First-principles data

Calculations on H3PO4-promoted hydrolytic cleavage of the Si–O bond of Si(NH2)2(OH)-OSiH3 (a cluster representing silicon oxynitride) in water (with 3 extra explicit water molecules and 1 M etchant, via an associative route) with ωB97M-V/C-PCM//B3LYP-D4 (remark: this method missed its lab check; probably overstates the barrier, as another protonated group would leave first) yield a Gibbs free energy of activation ΔG‡ at 25 °C for the greatest climb from the reactants or any previously reached minimum of 55.4 kJ/mol and a base-10 logarithm of the per-bond Eyring rate in s⁻¹ at 25 °C and an etchant concentration of 1 mol L⁻¹ of 3.1.
Calculations on the Si2Cl6/HfSi(210) adsorption system (Si-terminated surface, crystal axes chosen so that b < c < a) with optB88-vdW//rev-vdW-DF2 (remark: the same calculation in rev-vdW-DF2 missed its lab check; a pose with a barely broken bond is lower; some starts fell apart, so it may be short-lived) yield an E_ads (negative if bound) of -1.66 eV and a formation energy relative to HCl(g), SiH4(g) and H2(g) of -6.57 eV.
Calculations on the gas-phase formation of Ti(NH2NH)Cl3 and HCl from TiCl4 and N2H4 by protonolysis with ωB97M-V//ωB97X-D3(BJ) (remark: this method missed its lab check on transition metals' reaction enthalpies) yield an enthalpy of reaction at 298 K of -4.0 kJ/mol, a reaction Gibbs free energy (T = 100 °C, p = 1 bar) of -2.6 kJ/mol, a reaction Gibbs free energy (T = 200 °C, p = 1 bar) of -2.4 kJ/mol, a reaction Gibbs free energy (T = 300 °C, p = 1 bar) of -2.5 kJ/mol and a reaction Gibbs free energy (T = 400 °C, p = 1 bar) of -2.8 kJ/mol.
With r²SCAN with semicore states, we obtain for a Ga atom (bonded to 4 O at 1.81 to 1.88 Å) (the lower in coupling of 2 such) in low-density amorphous InGaZnO4 (5.53 g/cm³) (pristine, quenched model 8) (remark: such values missed their lab check; a learned potential made the glass; the sign means little, as η is near 1) a ⁷¹Ga C_Q of -12.8 MHz.
With ωB97M-V//ωB97X-D3(BJ), we obtain for gaseous Cu(OAc)2⁻ (rearranged, anion of: bis(acetato)copper) a spin multiplicity of the lowest electronic state of 1.
Calculations on Ta-site Al in amorphous Cu50Ta50 (mean of the per-site values) with PBEsol on r²SCAN geometries (remark: not checked against measurements; a learned potential made the glass; only 2 sites gave a value; sites were chosen for an easy hop of the host's atom) yield an impurity–vacancy binding energy with a neighboring V_Ta (positive values mean attraction) of 0.03 eV and a migration barrier into a neighboring Ta vacancy of 0.24 eV.
Calculations on the intermediate in the aqueous oxidation of the Si-Si bond of Si(SiH3)F2-SiH3 (a cluster model of silicon) by H2O2 with H3O⁺ (3 further explicit waters, etchant at 1 mol/L, its parts already together, multistep oxidation; at this point: adduct) with ωB97M-V/SMD//B3LYP-D4 yield a Wiberg bond index of the Si–Si bond to the leaving group of 0.92, an IAO charge on the central Si atom of 1.15 e, an IAO charge on the leaving Si of 0.33 e and a Wiberg bond order of the new Si–O bond of 0.44.
With harmonic transition-state theory on r²SCAN+rVV10//rev-vdW-DF2, we obtain for the reaction SiI* → I* + Si* on Ru/Si-terminated CsCl-type RuSi(110) (remark: the same calculation in rev-vdW-DF2 missed its lab check on barriers) a log10 of the rate constant of the forward reaction in s⁻¹ at 200 °C of 8.1, a log10 of the rate constant of the forward reaction in s⁻¹ at 300 °C of 8.9, a log10 of the rate constant of the forward reaction in s⁻¹ at 400 °C of 9.4 and a lg(k_rev/s⁻¹) at 300 °C, site-normalised, unit coverages of 8.6.
With r²SCAN+rVV10 on r²SCAN geometries, we obtain for the recoil ejection of O from the surface of rearranged form of bare β-Ga2O3(010) (momentum imparted along the outward normal to the topmost atom, O, held to the surface by 2 O-Ga bonds, 1.37 nm² surface cell at 0 K) (remark: not checked against measurements) a rigid dissociation energy for loss of neutral O (no atoms relaxed) of 6.38 eV.
With LDA on r²SCAN+rVV10 geometries, we obtain for Zr-doped 180° (010) domain wall (Zr on the Hf site) in the polar orthorhombic Pca2_1 phase of HfO2 (sign-flipped tetragonal distortion, zero polar-layer shift, Pbca-like at the wall, q = 0, defect at x = 0, y = 0, z = 0 of the nonpolar parent cell, areal density 1/(53 Å²) on the wall) (remark: not checked against measurements) a defect–domain-wall binding energy (positive = attractive) of 0.001 eV and an abs(ΔE) between the two domains of 0.000 eV.
With LAK on r²SCAN geometries, we obtain for an O atom (bonded to 4 In; 2.93 Å from the defect) at an O vacancy holding two H (charge 0; as two H on metals; the missing O was bonded to 3 In; nearest metals In at 2.0 Å, In at 2.4 Å, In at 2.5 Å, In at 2.6 Å and In at 3.1 Å) in amorphous indium gallium zinc oxide with an atomic ratio of In:Ga:Zn = 5:1:6 (remark: such values missed their lab check; a learned potential made the glass; includes a lasting rearrangement of the glass; the sign means little, as η is near 1) a ¹⁷O quadrupole coupling constant (C_Q) of 1.68 MHz.
Calculations on an In atom (bonded to 5 O; 3.90 Å from the defect) at an O vacancy (charge 0; the missing O was bonded to 3 In; nearest metals In at 1.9 Å, In at 2.4 Å, In at 3.1 Å, In at 3.7 Å and In at 3.8 Å) in non-crystalline In2O3 with r2SCAN (remark: such values missed their lab check, which had only other elements; a learned potential made the glass; the structure isn't a minimum in HSE06; it may ionize in a larger cell; includes a lasting rearrangement of the glass) yield a ¹¹⁵In nuclear quadrupole coupling constant (C_Q) of -227 MHz and an EFG asymmetry parameter η of 0.51.
With r2SCAN, we obtain for a Zn atom (bonded to 3 O; to 4 O without the defect; 3.90 Å from the defect) at an O vacancy (charge 0; the missing O was bonded to 4 Zn; nearest metals Zn at 1.5 Å, Zn at 1.6 Å, Zn at 2.3 Å, Zn at 2.4 Å and Zn at 3.6 Å) in a-Ga-Zn-O (cation ratio Ga:Zn = 1:5) (remark: such values missed their lab check; a learned potential made the glass) a C_Q(⁶⁷Zn) of 45.2 MHz and an EFG asymmetry parameter η of 0.59.
Calculations on the aqueous-phase hydrolysis of the Si-O linkage by H3O⁺ in the Si(OSiH3)2(OH)-OSiH3 cluster representing SiO2 (with 3 extra explicit water molecules and 1 M etchant, via an associative route) with LC-ωPBE-D3(BJ)/SMD//B3LYP-D4 (remark: this method missed its lab check; the change with temperature is unreliable; probably too high, as the hydronium must stay beside the bond) yield a base-10 logarithm of the per-bond Eyring rate in s⁻¹ at 80 °C and an etchant concentration of 1 mol L⁻¹ of -2.3 and a base-10 logarithm of the per-bond Eyring rate in s⁻¹ at 160 °C and an etchant concentration of 1 mol L⁻¹ of -1.4.
Calculations on CH2CCH_ad → CHCCH_ad + H_ad on PtSi (011) (Si-terminated, axes b < a < c) with optB88-vdW//rev-vdW-DF2 (remark: the same calculation in rev-vdW-DF2 missed its lab check) yield an activation barrier relative to the adsorbed reactant of 1.06 eV.
Calculations on NiAs-type platinum monobismuthide with r2SCAN (remark: not checked against measurements) yield an open-sheet share of the Fermi surface area of 62 %, a closed electron pocket share of the Fermi surface area of 29 % and a closed hole pockets, proportion of FS area of 9 %.